Calculated properties

HSE06 run on Sc3FeC3 (Cmcm, orthorhombic), V_Sc⁰ defect (site 2 of 2), 28 atoms per supercell finished: density of states within about 0.4 eV of the Fermi energy = 0.265 states/eV per atom, spin polarization ratio near the Fermi energy = 21.69 %, cell spin magnetic moment = 6.927 Bohr magnetons, max. atomic spin moment ms = 1.781 Bohr magnetons
GAM run on AcPtI, I_Pt⁰ defect in a sheet, 24 atoms per supercell (remark: doubtful) finished: E_vac − EF = 4.14 eV
r²SCAN run on IrCo3Ag3Cu (P-4m2, tetragonal) finished: density of states within about 0.4 eV of the Fermi energy = 0.682 states/eV per atom, spin polarization ratio near the Fermi energy = -61.73 %, max. atomic spin moment ms = 2.094 Bohr magnetons
r²SCAN run on Ba2Pd6GaAs (R-3m, rhombohedral), Ga_i⁰ defect, 30 atoms per supercell (remark: doubtful: the average over energy may be far from the value at the Fermi level itself, and can even change the other way) finished: density of states within about 0.4 eV of the Fermi energy = 0.309 states/eV per atom
r2SCAN+D3(BJ) run on Na2H6PtO6 (P-3, trigonal), Sr_Na defect, dopant: Sr, 25% finished: a = 5.892 Å, unit cell dimension c = 4.574 Å, ⟨dNN⟩ (dopant site, 6-fold coordination) = 2.461 Å, ΔV/V (per-atom volumes) = 5.402 %
r²SCAN run on Ti2Ni2CuAl5(100) surface (P4/mbm, tetragonal), 17.4 Å thick layer finished: average distance from each atom to its closest neighbor = 2.451 Å, geometric slab thickness excluding atomic radii = 16.54 Å, shortest interatomic contact = 2.305 Å
vdW-DF run on V4Pd(010) surface (Fmmm, orthorhombic), 8.5 Å thick layer finished: E_vac − EF = 4.39 eV
r²SCAN run on Ag3InGa2Se6 (C2/m, monoclinic) finished: formation energy = -0.39 eV/atom
PBEsol run on U4ReOsAl6(10-10) surface (P-3m1, trigonal), 9.0 Å thick layer finished: E_vac − EF = 3.73 eV
optB88-vdW run on Na2LiAu3 (P63/mmc, hexagonal), K_Na defect, 1 out of 12 (remark: doubtful: it includes the strain energy of another functional's geometry) finished: energy of substitution = 0.33 eV
HSE06 run on Cs2PbF2Cl2(100) surface (I4/mmm, tetragonal), 12.2 Å thick layer finished: average distance from each atom to its closest neighbor = 2.763 Å, geometric slab thickness excluding atomic radii = 9.708 Å, shortest interatomic contact = 2.267 Å
r²SCAN run on Ge2Si5C (Amm2, orthorhombic), H_i⁰ defect, 32 atoms per supercell finished: density of states within about 0.4 eV of the Fermi energy = 0.147 states/eV per atom
v2-sregTM run on Zr2Co2Sn(100) surface (Cmmm, orthorhombic), 7.7 Å thick layer finished: density of states within about 0.2 eV of the Fermi energy = 0.770 states/eV per atom
r²SCAN run on MgPd5Ag4(110) surface (P4/mmm, tetragonal), 8.9 Å thick layer finished: surface energy = 1.24 J/m^2
PBEsol run on BaSr2Ca3 (P4/mmm), (110) surface, 13.0 Å film (remark: doubtful: the cells may differ in a second way, such as a distortion that only some of them made, so their differences needn't come from the stated change) finished: E_vac − EF = 2.60 eV
r²SCAN run on Pb7S4Se3 (P1, triclinic), Se_Pb⁰ defect (site 3 of 7), 28 atoms per supercell (remark: doubtful) finished: cell spin magnetic moment = 0.167 Bohr magnetons, max. atomic spin moment ms = 0.048 Bohr magnetons
rev-vdW-DF2 run on V2TaMoS8 (Imm2) finished: mean atomic volume = 17.9 Å^3/atom
r2SCAN+rVV10 run on InGaAl3As5 (Cm, monoclinic), V_As⁰ defect (site 2 of 5), 30 atoms per supercell (remark: doubtful) finished: cell spin magnetic moment = 0.333 Bohr magnetons, max. atomic spin moment ms = 0.043 Bohr magnetons
r²SCAN run on Zr6RhAs2 (P31m), neutral As-on-Zr antisite (14-fold site), 27-atom cell finished: mean outward relaxation of the nearest neighbours around the defect = -0.020 Å, maximum change in position of a host atom = 0.257 Å
r2SCAN+rVV10 run on CrRh3(111) surface (Pm-3m, cubic), 4.3 Å thick layer (remark: doubtful) finished: E_vac − EF = 5.03 eV
GAM run on WVS3Se (P3m1), neutral V vacancy (next to 3 S and 3 Se), 36-atom cell finished: max. atomic spin moment ms = 1.015 Bohr magnetons
WC run on RuPt3Cu2Al2 (Fmmm, orthorhombic) (remark: doubtful: it includes the strain energy of another functional's geometry) finished: formation energy = -0.53 eV/atom
mBEEF run on HgTeCl (P-1, triclinic), nanosheet, 2 ML finished: conduction band minimum below the vacuum level = 4.59 eV
r²SCAN run on Mg2Pt (I4/mcm, tetragonal) finished: mean atomic volume = 18.8 Å^3/atom